Ca [Im-3m], r2SCAN structure / DFT (PBEsol) (remark: the lattice has imaginary phonons at 295 K in one or more functionals) / average Fermi velocity: 3.89 ×10⁵ m/s